First-principles data

| Crystal | System | Theory | Remark | Result |
|---|---|---|---|---|
| Na on W's site in free-standing monolayer 2H-WSe2 | - | HSE06 hybrid DFT | not checked against measurements | neutral formation energy from bcc Na and bcc W 4.58 eV |
| O–Si bond cleavage in adsorbed SiO on Ru(0001), leaving O* and Si* | - | optB88-vdW//rev-vdW-DF2 | the same calculation in rev-vdW-DF2 missed its lab check | forward activation barrier from the adsorbed reactant 0.59 eV; E_TS − E(gas-phase reactant) -2.09 eV |
| Pca2_1 ZrO2:Sn with 3.12% Sn on the cation sublattice and 1.56% uncompensated O vacancies on the O sublattice | zero stress, single Zr31SnO63 SQS cell, homogeneous polarization switching with polar and spacer layers interchanged | r2SCAN+rVV10 | not checked against measurements | activation barrier for ferroelectric switching 47.9 meV per formula unit; energy of the switched state relative to the initial state, with the dopant sites unchanged 20.8 meV per formula unit; spontaneous polarisation along c, taken as half the switched charge 51.0 μC cm⁻² |
| gas-phase ion-pair formation e⁻ + MoMeF → MoMe⁺ + F⁻ + e⁻ | - | r2SCAN-D4//ωB97X-D3(BJ) | not checked against measurements | thermodynamic threshold energy at 0 K 9.45 eV |